First-principles data

LAK on r2SCAN geometries run on a-In–Ga–Zn–O with cation ratio In:Ga:Zn = 1:2:1, Zn atom (bonded to 5 O; 2.48 Å from the defect) at interstitial H (charge -1; as a hydroxyl; nearest metals Ga at 2.4 Å, Zn at 2.5 Å, Zn at 2.5 Å, In at 2.6 Å and Ga at 2.8 Å) (remark: such values missed their lab check; a learned potential made the glass; metals trap two of the electrons, and in HSE06 such forms are almost never as stable as charge +1; the sign means little, as η is near 1) finished: C_Q(⁶⁷Zn) = -22.4 MHz